a-InGaZnO4 (low density, 5.24 g/cc), Ga atom (neighbours O at 1.82, 1.83, 1.85 and 1.89 Å; nearest metal Zn at 3.13 Å; 4.71 Å from the defect) at an O vacancy (charge +1; the missing O was bonded to 2 Ga and 1 Zn; nearest metals Ga at 1.8 Å, Zn at 2.1 Å, Ga at 2.7 Å, Zn at 3.1 Å and Zn at 3.6 Å) by HSE06 on r²SCAN geometries (remark: a learned potential made the glass; this form is never the stable one in HSE06) => local s spin magnetization inside the PAW sphere 0.003 electrons, atomic p spin population (PAW sphere) 0.003 electrons, d-projected spin population within the atomic PAW sphere 0.001 electrons